- Ti (P6/mmm), (11-20) surface, 9.1 Å film: PBE average nearest-neighbor distance 2.668 Å, extent of the slab's atomic coordinates along the surface normal 6.775 Å, minimum nearest-neighbour distance 2.588 Å
- MnS2 (Fd-3m), (001) surface, 7.0 Å film: PBEsol average nearest-neighbor distance 2.233 Å, extent of the slab's atomic coordinates along the surface normal 4.624 Å, minimum nearest-neighbour distance 2.185 Å
- PdNiSi2 (Pmn21, no. 31), (100)-oriented surface, slab thickness = 6.8 Å: PBEsol average nearest-neighbor distance 2.284 Å, extent of the slab's atomic coordinates along the surface normal 4.990 Å, minimum nearest-neighbour distance 2.212 Å
- CuTh2, (101)-cut slab, t ≈ 9 Å, outermost Cu atoms replaced with Zn: PBEsol average nearest-neighbor distance 2.946 Å, geometric thickness (center to center of the outermost atoms) 7.080 Å, distance from a substituted site to the nearest host atom in the film 3.009 Å
- Sn2AuIrZr2 (R3m, no. 160), (11-20)-oriented surface, slab thickness = 11.3 Å: PBEsol average nearest-neighbor distance 2.684 Å, extent of the slab's atomic coordinates along the surface normal 9.530 Å, minimum nearest-neighbour distance 2.553 Å
- rutile VO2, (001)-oriented surface, slab thickness = 5.6 Å: PBEsol average nearest-neighbor distance 1.776 Å, extent of the slab's atomic coordinates along the surface normal 4.423 Å, minimum nearest-neighbour distance 1.740 Å
- zinc-blende InSb, (110)-oriented surface, slab thickness = 4.7 Å: r²SCAN average nearest-neighbor distance 2.793 Å, extent of the slab's atomic coordinates along the surface normal 2.949 Å, minimum nearest-neighbour distance 2.793 Å
- α-AlLiO2 (R-3m, no. 166), (11-20)-oriented surface, slab thickness = 5.6 Å: PBEsol average nearest-neighbor distance 1.844 Å, extent of the slab's atomic coordinates along the surface normal 4.251 Å, minimum nearest-neighbour distance 1.766 Å
- LuLa3O6 (Cm, no. 8), (010)-oriented surface, slab thickness = 7.7 Å: r²SCAN average nearest-neighbor distance 2.237 Å, extent of the slab's atomic coordinates along the surface normal 6.282 Å, minimum nearest-neighbour distance 2.091 Å
- NiFe (P-6m2, no. 187), (11-20)-oriented surface, slab thickness = 8.8 Å: PBE average nearest-neighbor distance 2.454 Å, extent of the slab's atomic coordinates along the surface normal 7.470 Å, minimum nearest-neighbour distance 2.438 Å
- 2H-TaS2, ultrathin sheet, 3L: PBE+D3(BJ) average nearest-neighbor distance 2.470 Å, geometric thickness (center to center of the outermost atoms) 15.19 Å, average interlayer distance d 6.023 Å
- AlRbO2 (Pna21, no. 33), (100)-oriented surface, slab thickness = 8.5 Å: PBE average nearest-neighbor distance 2.000 Å, extent of the slab's atomic coordinates along the surface normal 7.232 Å, minimum nearest-neighbour distance 1.712 Å
- marcasite FeTe2, (001)-oriented surface, slab thickness = 7.8 Å: PBE (remark: doubtful) average nearest-neighbor distance 2.448 Å, extent of the slab's atomic coordinates along the surface normal 5.935 Å, minimum nearest-neighbour distance 2.409 Å
- ordered Sn0.5Ge0.5Te (C2/m, no. 12), (11-20)-oriented surface, slab thickness = 8.6 Å: PBEsol average nearest-neighbor distance 2.817 Å, extent of the slab's atomic coordinates along the surface normal 6.677 Å, minimum nearest-neighbour distance 2.765 Å
- SnZnAs2 (P3m1, no. 156), (11-20)-oriented surface, slab thickness = 6.3 Å: PBE average nearest-neighbor distance 2.518 Å, extent of the slab's atomic coordinates along the surface normal 4.609 Å, minimum nearest-neighbour distance 2.444 Å
- MgGe5O6, ultrathin sheet: PBEsol average nearest-neighbor distance 2.012 Å, geometric thickness (center to center of the outermost atoms) 2.041 Å, lattice constant a 5.151 Å, b lattice parameter 15.44 Å, average distance d_avg from Ge to the 4 nearest atoms 2.077 Å
- Al3AsSb2 (Imm2, no. 44), (010)-oriented surface, slab thickness = 6.4 Å: r²SCAN average nearest-neighbor distance 2.542 Å, extent of the slab's atomic coordinates along the surface normal 4.757 Å, minimum nearest-neighbour distance 2.473 Å
- Al2PAs (P3m1), (11-20) surface, 9.9 Å film: PBE average nearest-neighbor distance 2.383 Å, extent of the slab's atomic coordinates along the surface normal 8.516 Å, minimum nearest-neighbour distance 2.317 Å
- ScGe2SbSe5 (P3m1, no. 156), ultrathin sheet, 2L: rev-vdW-DF2 average nearest-neighbor distance 2.759 Å, geometric thickness (center to center of the outermost atoms) 29.21 Å, average interlayer distance d 16.08 Å
- Au (Im-3m, no. 229), (111)-oriented surface, slab thickness = 12.4 Å: PBE average nearest-neighbor distance 2.770 Å, extent of the slab's atomic coordinates along the surface normal 10.96 Å, minimum nearest-neighbour distance 2.725 Å
- Ga2InSb3 (Imm2, no. 44), (100)-oriented surface, slab thickness = 6.6 Å: PBEsol average nearest-neighbor distance 2.678 Å, extent of the slab's atomic coordinates along the surface normal 5.095 Å, minimum nearest-neighbour distance 2.630 Å
- Al4Ba (I4/mmm, no. 139), (100)-oriented surface, slab thickness = 9.0 Å: PBEsol average nearest-neighbor distance 2.835 Å, extent of the slab's atomic coordinates along the surface normal 7.014 Å, minimum nearest-neighbour distance 2.647 Å
- L10 PtNi (P4/mmm, no. 123), (110)-oriented surface, slab thickness = 7.7 Å: PBE average nearest-neighbor distance 2.593 Å, extent of the slab's atomic coordinates along the surface normal 5.703 Å, minimum nearest-neighbour distance 2.579 Å
- Al3Ag2Co2 (Cm, no. 8), (010)-oriented surface, slab thickness = 5.7 Å: PBE average nearest-neighbor distance 2.446 Å, extent of the slab's atomic coordinates along the surface normal 4.437 Å, minimum nearest-neighbour distance 2.316 Å
- SnNiAu (I4/mmm, no. 139), (001)-oriented surface, slab thickness = 18.8 Å: r²SCAN average nearest-neighbor distance 2.669 Å, extent of the slab's atomic coordinates along the surface normal 16.21 Å, minimum nearest-neighbour distance 2.628 Å
- CSi7 (Cm), (010) surface, 7.3 Å film: PBEsol average nearest-neighbor distance 2.094 Å, extent of the slab's atomic coordinates along the surface normal 6.655 Å, minimum nearest-neighbour distance 1.805 Å
- HfSSe (C2/m, no. 12), ultrathin sheet, 1-layer: r2SCAN+D3(BJ) average nearest-neighbor distance 2.579 Å, geometric thickness (center to center of the outermost atoms) 3.194 Å, lattice constant a 3.689 Å, b lattice parameter 6.380 Å
- rock-salt LaS (Fm-3m), (001) surface, 5.8 Å film: PBEsol average nearest-neighbor distance 2.873 Å, extent of the slab's atomic coordinates along the surface normal 3.177 Å, minimum nearest-neighbour distance 2.873 Å
- Hg2Mg2S3Se (R3m, no. 160), (11-20)-oriented surface, slab thickness = 8.4 Å: r²SCAN average nearest-neighbor distance 2.443 Å, extent of the slab's atomic coordinates along the surface normal 6.745 Å, minimum nearest-neighbour distance 2.385 Å
- rucklidgeite (Bi2PbTe4), ultrathin sheet, 2L: rev-vdW-DF2 average nearest-neighbor distance 3.147 Å, geometric thickness (center to center of the outermost atoms) 25.48 Å, average interlayer distance d 14.11 Å
- Ni2CoSi6 (I4/mmm, no. 139), (100)-oriented surface, slab thickness = 5.7 Å: PBEsol average nearest-neighbor distance 2.297 Å, extent of the slab's atomic coordinates along the surface normal 3.898 Å, minimum nearest-neighbour distance 2.262 Å
- theta-TaN (P-6m2), (11-20) surface, 8.8 Å film: PBEsol average nearest-neighbor distance 2.144 Å, extent of the slab's atomic coordinates along the surface normal 7.137 Å, minimum nearest-neighbour distance 2.051 Å